DFT results

Formula; Symmetry; System; observed; Method; Remark; Result
tetragonal CuAlO2; P4/mmm; -; -; DFT (r2SCAN); -; "near-Fermi-level density of states (DOS, window half-width ≈ 0.2 eV) 0.189 states/eV per atom; average Fermi velocity 1.775 10⁵ m/s"
tetragonal Fe3Pt2Ni3; P4mm; -; -; DFT (PBEsol); -; "near-Fermi-level density of states (DOS, window half-width ≈ 0.2 eV) 0.828 states/eV per atom; electron spin polarization in an energy window around EF -48.21 %; maximum spin magnetic moment on a single atom 2.899 Bohr magnetons"
Pt; -; -; shear modulus 61.2 GPa (fcc), Young's modulus 168 GPa (isotropic), C11 347 GPa (cubic, single crystal, 298 K), C12 250.7 GPa (single crystal, 300 K); DFT (PBE); -; "near-Fermi-level density of states (DOS, window half-width ≈ 0.2 eV) 1.786 states/eV per atom; average Fermi velocity 4.247 10⁵ m/s; Hill shear modulus 66.30 GPa; Hill-averaged Young's modulus 183.1 GPa; C11 323.4 GPa; C12 222.9 GPa"
trigonal InGa3N3As; P3m1; under uniaxial strain of +2.4% in the [0001] direction; -; DFT (PBEsol); -; "near-Fermi-level density of states (DOS, window half-width ≈ 0.2 eV) 0.114 states/eV per atom; strain energy Es 4.400 meV/atom; applied uniaxial stress (σ > 0 for tension) 4.280 GPa"
hexagonal CaPb2; P63/mmc; (0001) in-plane biaxial strain of -1%; -; DFT (PBEsol); -; "near-Fermi-level density of states (DOS, window half-width ≈ 0.2 eV) 0.456 states/eV per atom; strain energy Es 2.206 meV/atom; average in-plane normal stress (+ tensile, − compressive) -1.201 GPa"
CsCl-type CuZr; -; -; -; DFT (PBE); -; "near-Fermi-level density of states (DOS, window half-width ≈ 0.2 eV) 1.279 states/eV per atom; average Fermi velocity 3.031 10⁵ m/s; electron spin polarization in an energy window around EF -8.42 %; maximum spin magnetic moment on a single atom 0.170 Bohr magnetons"
cubic MgAg2In; Fm-3m; -; -; DFT (PBEsol); -; "near-Fermi-level density of states (DOS, window half-width ≈ 0.2 eV) 0.217 states/eV per atom; average Fermi velocity 13.69 10⁵ m/s"
monoclinic MnFe2Ni3; P2/m; -; -; DFT (PBEsol); -; "near-Fermi-level density of states (DOS, window half-width ≈ 0.2 eV) 0.780 states/eV per atom; electron spin polarization in an energy window around EF -32.37 %; maximum spin magnetic moment on a single atom 3.238 Bohr magnetons"
orthorhombic Ni2AlAs; Pmc21; -; -; AM05; -; near-Fermi-level density of states (DOS, window half-width ≈ 0.2 eV) 0.356 states/eV per atom
hexagonal TaGe; P63/mmc; -; -; DFT (PBE); -; "near-Fermi-level density of states (DOS, window half-width ≈ 0.2 eV) 0.839 states/eV per atom; average Fermi velocity 3.908 10⁵ m/s"
tetragonal Hf2TiMoN4; P4mm; external pressure of 6 GPa; -; DFT (r2SCAN); -; near-Fermi-level density of states (DOS, window half-width ≈ 0.2 eV) 0.457 states/eV per atom
trigonal Au2Ga2Se3Te; P3m1; -; -; DFT (LDA); -; near-Fermi-level density of states (DOS, window half-width ≈ 0.2 eV) 0.369 states/eV per atom
hexagonal Co4GaBi; P-6m2; -; -; DFT (PBE); -; "near-Fermi-level density of states (DOS, window half-width ≈ 0.2 eV) 1.620 states/eV per atom; electron spin polarization in an energy window around EF -58.77 %; maximum spin magnetic moment on a single atom 1.331 Bohr magnetons"
monoclinic TaWTiN3; Cm; uniaxially strained by +1% along [010], zero transverse strain; -; DFT (PBE); doubtful; near-Fermi-level density of states (DOS, window half-width ≈ 0.2 eV) 0.097 states/eV per atom
tetragonal Sr2TiRuO6; P4/mmm; +3% [100]/[001] shear strain; -; DFT (PBE); -; "near-Fermi-level density of states (DOS, window half-width ≈ 0.2 eV) 0.352 states/eV per atom; electron spin polarization in an energy window around EF 21.85 %; maximum spin magnetic moment on a single atom 0.483 Bohr magnetons; strain energy Es 2.912 meV/atom; shear stress τ 2.534 GPa"
cubic InAlO3; Pm-3m; -; -; WC; -; near-Fermi-level density of states (DOS, window half-width ≈ 0.2 eV) 0.281 states/eV per atom
cubic Cu7Ni; Fm-3m; (001) in-plane biaxial strain of -2.4%; -; WC; -; near-Fermi-level density of states (DOS, window half-width ≈ 0.2 eV) 0.330 states/eV per atom
VSnS4; P2/m; -; -; PBE+D3(BJ); -; "near-Fermi-level density of states (DOS, window half-width ≈ 0.2 eV) 0.444 states/eV per atom; electron spin polarization in an energy window around EF 57.96 %; maximum spin magnetic moment on a single atom 0.717 Bohr magnetons"
monoclinic WMo2AlN4; Cm; (001) in-plane biaxial strain of +2.25%; -; DFT (PBE); -; "near-Fermi-level density of states (DOS, window half-width ≈ 0.2 eV) 0.375 states/eV per atom; strain energy Es 8.602 meV/atom; average in-plane normal stress (+ tensile, − compressive) 4.739 GPa"
trigonal TaNb2C3; P-3m1; fixed TaNb2N3 cell; -; revPBE; -; near-Fermi-level density of states (DOS, window half-width ≈ 0.2 eV) 0.326 states/eV per atom
cubic SnAs; Fm-3m; fixed SnP cell; -; DFT (PBEsol); -; "near-Fermi-level density of states (DOS, window half-width ≈ 0.2 eV) 0.290 states/eV per atom; average Fermi velocity 15.77 10⁵ m/s"
monoclinic WTa7; P2/m; -; -; DFT (PBE); -; near-Fermi-level density of states (DOS, window half-width ≈ 0.2 eV) 1.140 states/eV per atom
monoclinic ordered Hf0.5Zr0.5N; C2/m; under uniaxial strain of -1.5% in the [001] direction; -; DFT (PBE); -; "near-Fermi-level density of states (DOS, window half-width ≈ 0.2 eV) 0.266 states/eV per atom; strain energy Es 3.762 meV/atom; applied uniaxial stress (σ > 0 for tension) -6.693 GPa"
hexagonal NbSiC2; P63mc; external pressure of 5 GPa; -; optB88-vdW; -; near-Fermi-level density of states (DOS, window half-width ≈ 0.2 eV) 0.453 states/eV per atom
tetragonal Na4MnN2S; P4/mmm; external pressure of 1.5 GPa; -; rSCAN; -; near-Fermi-level density of states (DOS, window half-width ≈ 0.2 eV) 0.235 states/eV per atom
cubic VC; -; (001) in-plane biaxial strain of -1%; -; LDA (VWN); -; "near-Fermi-level density of states (DOS, window half-width ≈ 0.2 eV) 0.554 states/eV per atom; average Fermi velocity 4.740 10⁵ m/s"
layered LiTiO2; R-3m; -; -; WC; -; "near-Fermi-level density of states (DOS, window half-width ≈ 0.2 eV) 0.394 states/eV per atom; average Fermi velocity 3.882 10⁵ m/s"
rock-salt MnTe; Fm-3m; -; MnTe (NiAs type, P63/mmc): ordered moment 5 μB (for Mn); DFT (LDA); not the ground state; "near-Fermi-level density of states (DOS, window half-width ≈ 0.2 eV) 0.948 states/eV per atom; average Fermi velocity 4.699 10⁵ m/s; electron spin polarization in an energy window around EF -48.40 %; maximum spin magnetic moment on a single atom 3.559 Bohr magnetons"
cubic NiW2; Fm-3m; -; -; WC; -; near-Fermi-level density of states (DOS, window half-width ≈ 0.2 eV) 1.220 states/eV per atom
eta-Hf3N2; R-3m; -; -; PW91; -; near-Fermi-level density of states (DOS, window half-width ≈ 0.2 eV) 0.314 states/eV per atom
orthorhombic SiPbN2F2; Cmmm; external pressure of 2.5 GPa; -; DFT (PBEsol); doubtful; near-Fermi-level density of states (DOS, window half-width ≈ 0.2 eV) 0.139 states/eV per atom
hexagonal TaVN2; P-6m2; (0001) in-plane biaxial strain of +1%; -; DFT (LDA); -; near-Fermi-level density of states (DOS, window half-width ≈ 0.2 eV) 0.128 states/eV per atom